| Crystal | Symmetry | Case | Functional | Remark | Bulk modulus [GPa] |
|---|---|---|---|---|---|
| La₂CdZnP₂O₂ | P4̄m2 | - | MACE-MPA-0 (machine-learned potential) | - | 74 |
| LiRhNiGa | F4̄3m | - | DFT-r2SCAN | - | 156 |
| Pb₂AlNbO₆ | Fm3̄m | on the lattice of Ba2AlNbO6 | DFT-r2SCAN | - | 152 |
| Ag₂LiSbS₄ | I4̄2m | - | PET-OMAD-S+D3(BJ) (machine-learned potential) | - | 48 |
| CaMnAs | P4/nmm | at 4.5 GPa | DFT-PBEsol | - | 96 |
| Ba₄SbO₆ | R3̄c | - | DFT-HSE06 | - | 68 |
| Ni₃In₂Te₂ | C2/m | - | PET-OMat-S (machine-learned potential) | - | 74 |
| ScAgIn₂ | Pm3̄m | - | MACE-MPA-0 (machine-learned potential) | - | 55 |
| SnCu₂SbBi₂ | Cm | - | PET-MAD-S 1.6 (machine-learned potential) | - | 60 |
| SiSb₄Se₇ | P3̄m1 | - | rVV10 | - | 41 |
| Sc3As2S | P-3m1 | - | PET-MAD-S 1.6 (machine-learned potential) | - | 85 |
| Na₆HgSn₂ | C2/m | - | MACE-MPA-0 (machine-learned potential) | doubtful: it relaxed to a cell whose proportions differ from the given one's by over 8% | 20 |